{"compound": "B4 zinc oxide", "system": "nitrogen at the oxygen position, charge +1, spin 1, about C1 symmetry, nucleus: Zn with 3 O at 1.92 Å and 1 N at 2.19 Å, 2.19 Å from the atom with the most spin, mean of 2 alike", "method": "DFT-HSE06", "remark": "this charge is never the stable one; the isotropic part lacks core polarization", "⁶⁷Zn isotropic hyperfine interaction A_iso [MHz]": -24.9, "axial component (A∥ − A_iso)/2 of the ⁶⁷Zn hyperfine tensor [MHz]": 4.28}
{"compound": "monoclinic IGZO", "space_group": "P2/m", "system": "interstitial hydrogen atom neighboring a zinc antisite on the gallium site, Ga and Zn ordered in rows, charge +1, spin 1/2, about C1 symmetry, nucleus: Zn with 4 O at 1.93 to 1.99 Å, 2.48 Å from the atom with the most spin", "method": "DFT-HSE06", "remark": "the isotropic part lacks core polarization", "⁶⁷Zn isotropic hyperfine interaction A_iso [MHz]": -22.4, "axial component (A∥ − A_iso)/2 of the ⁶⁷Zn hyperfine tensor [MHz]": 2.73}
{"compound": "diamond cubic Si", "space_group": "Fd-3m", "system": "Zn on Si's site next to interstitial H, charge 0, spin 1/2, about C1 symmetry, nucleus: Zn with 1 H at 1.75 Å and 3 Si at 2.33 to 2.39 Å, part of the defect, 2.39 Å from the atom with the most spin", "method": "DFT-HSE06", "remark": "probably depends on the cell's size; the isotropic part lacks core polarization", "⁶⁷Zn isotropic hyperfine interaction A_iso [MHz]": -25.5, "axial component (A∥ − A_iso)/2 of the ⁶⁷Zn hyperfine tensor [MHz]": 11.1}
{"compound": "4H-silicon carbide", "system": "zinc at the silicon position, 4H polytype, charge -1, spin 1/2, on the hexagonal site of Si, about Cs symmetry, nucleus: Zn with 4 C at 2.00 to 2.17 Å, part of the defect, 2.17 Å from the atom with the most spin", "method": "DD-PBE0 on HSE06 geometries", "remark": "the isotropic part lacks core polarization", "⁶⁷Zn isotropic hyperfine interaction A_iso [MHz]": -30.3, "axial component (A∥ − A_iso)/2 of the ⁶⁷Zn hyperfine tensor [MHz]": 10.6}
{"compound": "β-gallium oxide", "space_group": "C2/m", "system": "zinc at the gallium position, charge 0, spin 1/2, on the Ga site with 4 O at a mean 1.84 Å, about Cs symmetry, nucleus: Zn with 4 O at 1.89 to 2.02 Å, part of the defect, 2.02 Å from the atom with the most spin", "method": "DFT-HSE06", "remark": "the isotropic part lacks core polarization", "⁶⁷Zn isotropic hyperfine interaction A_iso [MHz]": -18.4, "axial component (A∥ − A_iso)/2 of the ⁶⁷Zn hyperfine tensor [MHz]": 3.00}